Compound	System	Functional	Remark	Result
amorphous Al2O3 with 7.2×10¹⁴ OH/cm²	reaction Mo(C6H6)2 → Mo(C6H6)* + C6H6 at a full inhibitor layer of (dimethylamino)trimethylsilane (bound by SiMe3(NMe2) + H* → SiC3H9* + C2H7N; 2.7 per nm²), less one molecule per cell,, 10 Pa gas pressure, 1.11 nm² cell	transition-state theory on rev-vdW-DF2//r2SCAN+rVV10	not checked against measurements; a structure isn't fully relaxed; from a constrained structure, not a true saddle; one patch of a glass that a learned potential made; the slab has a lower form; the true top may be higher; with estimated vibrations	log10 of the reactive sticking coefficient at 250 °C -14.8
the aqueous oxidation of the Si-Sn bond of Si(OH)3-SnH3 (a cluster model of SiGeSn) by HO2⁻	3 further explicit waters, etchant at 1 mol/L, multistep oxidation	ωB97M-V/C-PCM//B3LYP-D4	this method missed its lab check	Gibbs free energy barrier at 25 °C (largest rise from the reactants or any preceding minimum) 36.5 kJ mol⁻¹; base-10 logarithm of the per-bond Eyring rate in s⁻¹ at 25 °C and an etchant concentration of 1 mol L⁻¹ 6.4
Cl at the Σ11 (113)[1-10] symmetric tilt grain boundary in fcc Rh	substituting for Rh, 8.35 solute atoms per nm²	r2SCAN + Landauer transport	this method missed its lab check on pure metals' clean boundaries	excess specific resistance relative to the clean boundary 0.365 fΩ m²; resistance-area product 0.559 fΩ m²; R̄ 56.9 %; Landauer conductance per unit cross-sectional area 1.017 ×10¹⁵ S/m²
a-SiO2 surface, OH coverage 4.1 nm⁻²	reaction O-SiHMe(OEt)* + H2O → O-SiHMe(OH)* + EtOH (co-reactant's ligand exchange; following O-H* + SiHMe(OEt)2 → O-SiHMe(OEt)* + EtOH; the grafted Si is bonded to one O of the surface), cell cross-section 1.45 nm² parallel to the surface	HSE06-D3(BJ)//r2SCAN+rVV10	r2SCAN+rVV10 missed its lab check on barriers; one patch of a glass that a learned potential made	surface reaction barrier from the adsorbed reactant, E_act 0.99 eV; transition-state energy relative to the separated reactants 0.52 eV; reverse activation energy from the adsorbed products 0.75 eV
surface reaction Ru(CH2CHCHCH2)(ads) + O(ads) → Ru(CH2CHCHCH)(ads) + OH(ads) on Ru(10-11)	-	rev-vdW-DF2	-	d(C–H) at the transition state for the bond being cleaved 1.48 Å; length of the forming H-O bond in the transition state 1.32 Å; ν‡ (magnitude of the imaginary frequency, fixed slab) 1610 cm-1; net Bader charge of the adsorbate at the transition state -0.94 e; ZPVE correction to the forward barrier height -0.16 eV
R3m InGaZnO4 with 11.1% of the Ga atoms replaced by Ti (1.4×10²¹ cm⁻³)	periodically doped crystal, Ga and Zn segregated by layer, neutral dopants, cell held at the pristine r2SCAN size and shape, no spin-orbit interaction	LAK on r2SCAN geometries	not checked against measurements	electron Fermi energy (EF − Ec) with the donors replaced by host atoms and their electrons compensated by jellium 1.312 eV
a Si dangling bond (backed by three C) near the interface of nitrided SiO2 on the polar faces of 4H-SiC	0.7 Å into the 4H-SiC from interface 1, the Si face, (0001), of 4H-SiC against nitrided SiO2, total charge 0, reaction: Si• + H2O → Si-OH + H	r2SCAN	one path at one site in one model; the bonds that change differ from those named; not checked against measurements	initial-state energy relative to the isolated neutral dangling bond and gas-phase H2O -0.21 eV; transition-state energy relative to the isolated neutral dangling bond and gas-phase H2O 0.61 eV; final-state energy relative to the isolated neutral dangling bond and gas-phase H2O -0.20 eV
the gas-phase silylation SnCl2 + Si2H6 → Sn(SiH3)Cl + SiH3Cl	-	ωB97X-D3(BJ)	-	entropy of reaction at 298 K and 1 bar 10.7 J/(mol K); zero-point energy difference (products minus reactants) 1.0 kJ mol⁻¹
isolated slab with 8 metal-atom layers built from bulk ferroelectric Pca21 HfO2 in the (101) orientation	P ∥ c, 1 H2O(ads) per face, 36 Å² cell	r2SCAN+rVV10	not checked against measurements; it may have no barrier to the lower form; only metastable	interlayer relaxation between cation layers 1 and 2 relative to the bulk (numbered from the positive polar surface) -17.1 %; interlayer relaxation between cation layers 2 and 3 relative to the bulk (numbered from the positive polar surface) 6.6 %; interlayer relaxation between cation layers 3 and 4 relative to the bulk (numbered from the positive polar surface) -0.5 %; interlayer relaxation between cation layers 4 and 5 relative to the bulk (numbered from the positive polar surface) 2.3 %; interlayer relaxation between cation layers 5 and 6 relative to the bulk (numbered from the positive polar surface) 1.7 %; interlayer relaxation between cation layers 6 and 7 relative to the bulk (numbered from the positive polar surface) 5.2 %
an isolated pair of neutral Li and Na atoms	lowest electronic state found, relative to the separate atoms	scalar-relativistic Hartree-Fock	not checked against measurements	interaction energy at a separation of 0.05 Å 6911.4 eV; interaction energy at a separation of 0.07 Å 4446.7 eV; interaction energy at a separation of 0.1 Å 2686.7 eV; interaction energy at a separation of 0.125 Å 1903.9 eV; interaction energy at a separation of 0.15 Å 1404.9 eV; interaction energy at a separation of 0.2 Å 830.6 eV
amorphous WO3 with 4.1 OH per nm² (a model of tungsten's native oxide)	acetylacetone (enol) adsorbed, 1.46 nm² cell, gas at 10 Pa	transition-state theory on r2SCAN+rVV10	not checked against measurements; one patch of a glass that a learned potential made	log10 of the equilibrium site occupancy (fraction of sites) by the intact molecule at 250 °C, neglecting reactions -4.9
hydrogenated amorphous silicon carbonitride (a-SiCN:H, 21 at.% H, Si46N32C26H28 cell)	reaction Si-C + NH3 → Si-NH2 + H-C of one molecule with one Si-C bond, one bond chosen as representative, 1.9 Å long, coordination 2 N + 2 C at the attacked Si and 2 H + 2 Si at the leaving C, angles to the bond at that C 107°, 110°, 112°	r2SCAN+rVV10	this method missed its lab check on reaction energies; the glass is a bond-switching model; this glass's gap and easiest reactions may be those of defects	reaction Gibbs energy at 25 °C and 1 bar partial pressure of each gas 1.06 eV; reaction Gibbs energy at 400 °C and 1 bar partial pressure of each gas 1.71 eV; reaction Gibbs energy at 900 °C and 1 bar partial pressure of each gas 2.54 eV